Crystal, Case, Method, Remark, net areal density of Pt atoms added per cycle at 100 °C [atoms/nm²]
"thermal ALD of Pt on Pt(111) from Pt(MeCp)(CH3)3, then CH3CH2I, then H2", "doses: 10 Pa for 2 s then 100 Pa for 10 s then 100 Pa for 10 s, with 5 s purges", a mean-field microkinetic model on RPBE//rev-vdW-DF2 (worse than guessing on published processes), "this model missed its lab check; the model has no sink for the precursor's carbon, so any that stays limits growth; no growth of Pt; that may be false, as this functional puts deposition too far uphill", 0.00